Calculations on a film of trigonal Se (10-10) on cubic KMgF3 (110) with r²SCAN+rVV10 yield an ideal work of separation of 0.218 J m⁻², a closest atomic contact across the interface of 2.71 Å and a dipole potential step across the interface of 0.00426 eV.

With r²SCAN+rVV10, we obtain for a film of hexagonal Pt2Ge (11-21) on orthorhombic NiSi (111) an ideal work of separation of 3.15 J m⁻², a closest atomic contact across the interface of 2.31 Å and a work function of Pt2Ge minus that of NiSi of 0.735 eV.

Calculations on a film of orthorhombic P (010) on orthorhombic Bi2SiO5 (110) with r²SCAN+rVV10 yield an ideal work of separation of 0.339 J m⁻², a closest atomic contact across the interface of 3.15 Å and a dipole potential step across the interface of 0.488 eV.

With r²SCAN+rVV10, we obtain for Fm-3m Na2Se(111) on R-3 SbI3(0001) an ideal work of separation of 0.214 J m⁻², a closest atomic contact across the interface of 3.15 Å and a dipole potential step across the interface of -0.419 eV.

Calculations on a film of cubic ErAuSn (110) on tetragonal CuInS2 (110) with r²SCAN+rVV10 yield an ideal work of separation of 1.46 J m⁻², a closest atomic contact across the interface of 2.54 Å and a dipole potential step across the interface of -0.759 eV.

With r²SCAN+rVV10, we obtain for a film of monoclinic NbAs2 (10-1) on tetragonal Cu2CdGeSe4 (103) (remark: this method failed a lab check: work of separation) an ideal work of separation of 0.726 J m⁻².

Calculations on a film of rhombohedral Bi4Se3 (0001) on fcc Au (111) with r²SCAN+rVV10 yield an ideal work of separation of 1.02 J m⁻², a closest atomic contact across the interface of 2.81 Å and a work function of Bi4Se3 minus that of Au of -0.589 eV.

With r²SCAN+rVV10, we obtain for a film of rhombohedral Ni3S2 (10-11) on cubic AlP (110) (remark: this method failed a lab check: work of separation) an ideal work of separation of 0.934 J m⁻².

Calculations on Pnnm NiSb2(010) on Pm-3m HfRu(110), fit 2 with r²SCAN+rVV10 yield an ideal work of separation of 2.49 J m⁻², a closest atomic contact across the interface of 2.65 Å and a work function of NiSb2 minus that of HfRu of 0.314 eV.

With r²SCAN+rVV10, we obtain for a film of orthorhombic Na2PtO2 (010) on cubic BaSnO3 (100) an ideal work of separation of 1.28 J m⁻², a closest atomic contact across the interface of 2.21 Å and a dipole potential step across the interface of -0.398 eV.

Calculations on a film of rhombohedral Y6WO12 (01-12) on cubic Si (110), coincidence cell 2 with r²SCAN+rVV10 yield an ideal work of separation of 1.70 J m⁻², a closest atomic contact across the interface of 1.70 Å and a dipole potential step across the interface of -2.29 eV.

With r²SCAN+rVV10, we obtain for a film of hexagonal MoSe2 (0001) on SiO2 (100) [P4_32_12] an ideal work of separation of 0.478 J m⁻², a closest atomic contact across the interface of 2.40 Å and a dipole potential step across the interface of -1.72 eV.

Calculations on a film of orthorhombic BaPd (010) on CaFe2O4-type SrY2O4 (001) with r²SCAN+rVV10 (remark: this method failed a lab check: work of separation) yield an ideal work of separation of 0.715 J m⁻².

Calculations on a film of cubic Cs2SnCl6 (111) on orthorhombic SrV2O6 (100) with r²SCAN+rVV10 yield an ideal work of separation of 0.117 J m⁻², a closest atomic contact across the interface of 3.11 Å and a dipole potential step across the interface of 0.0419 eV.

With r²SCAN+rVV10, we obtain for a film of tetragonal Ti2N (110) on NaTl-type LiGa (110) an ideal work of separation of 2.98 J m⁻², a closest atomic contact across the interface of 2.53 Å and a work function of Ti2N minus that of LiGa of -0.698 eV.

With r²SCAN+rVV10, we obtain for a film of tetragonal InGaAs2 (100) [zincblende (110)] on tetragonal Ba2SnO4 (001), coincidence cell 2 an ideal work of separation of 0.549 J m⁻², a closest atomic contact across the interface of 2.17 Å and a dipole potential step across the interface of 2.40 eV.

With r²SCAN+rVV10, we obtain for a film of cubic LuPd (110) on fcc Co (100), coincidence cell 4 an ideal work of separation of 3.23 J m⁻², a closest atomic contact across the interface of 2.63 Å and a work function of LuPd minus that of Co of -0.866 eV.

With r²SCAN+rVV10, we obtain for a film of α-Ti3SiC2 (0001) on orthorhombic CrB (111) an ideal work of separation of 5.58 J m⁻², a closest atomic contact across the interface of 2.20 Å and a work function of Ti3SiC2 minus that of CrB of -0.274 eV.

With r²SCAN+rVV10, we obtain for I4/mmm Y2BiO2(103) on Pm-3m TiTc(110) an ideal work of separation of 2.26 J m⁻², a closest atomic contact across the interface of 2.05 Å and a work function of Y2BiO2 minus that of TiTc of -0.592 eV.

Calculations on a film of monoclinic Ag2SiS3 (001) on tetragonal BaTiO3 (100) with r²SCAN+rVV10 yield an ideal work of separation of 0.671 J m⁻², a closest atomic contact across the interface of 2.42 Å and a dipole potential step across the interface of 0.608 eV.

With r²SCAN+rVV10, we obtain for a film of cubic CsBr (110) on trigonal TiS2 (0001) an ideal work of separation of 0.283 J m⁻², a closest atomic contact across the interface of 3.60 Å and a dipole potential step across the interface of -0.551 eV.

With r²SCAN+rVV10, we obtain for a film of cubic Gd2O3 (110) on cubic CsPbBr3 (110) an ideal work of separation of 0.772 J m⁻², a closest atomic contact across the interface of 2.13 Å and a dipole potential step across the interface of -2.19 eV.

Calculations on a film of hexagonal NdGa2 (10-11) on orthorhombic Cu2CdGeS4 (010) with r²SCAN+rVV10 (remark: this method failed a lab check: work of separation) yield an ideal work of separation of 1.14 J m⁻².

Calculations on a film of rutile RuO2 (100) on cubic BaF2 (110) with r²SCAN+rVV10 (remark: this method failed a lab check: work of separation) yield an ideal work of separation of 0.598 J m⁻².